Simulation summary

Formula & Symmetry & System & Method & Work function φ [eV] \\
\hline
CoNi$_{3}$Si$_{4}$(010) surface & Pmc2$_{1}$ & 11.3 Å film & BLYP & 3.76 \\
Ba$_{2}$AuCu(010) surface & Amm2 & 9.1 Å film & AM05 & 1.38 \\
LiCe$_{2}$O$_{3}$H(100) surface & Immm & 3.4 Å film & PBEsol+SOC & 2.08 \\
TiIrCoAl & P4mm & (110) surface, 4.3 Å film & r2SCAN & 4.73 \\